Computed values

Compound, Case, Functional, Remark, Initial-state Zn 1s binding energy relative to the average for zinc in the defect-free film [eV], Defect-induced initial-state shift in the Zn 1s binding energy of the same atom [eV]
amorphous InGaZnO4 cooled from the melt at 270 K/ps, "Zn atom (bonded to 4 O; 3.73 Å from the defect) at an O vacancy holding two H (charge 0; as two H on metals; the missing O was bonded to 2 Ga and 1 Zn; nearest metals Zn at 1.8 Å, Ga at 2.0 Å, Ga at 2.2 Å, In at 3.6 Å and Zn at 3.7 Å)", r2SCAN, not checked against measurements; a learned potential made the glass; includes a lasting rearrangement of the glass; with the core hole its sign may differ, 0.14, -0.08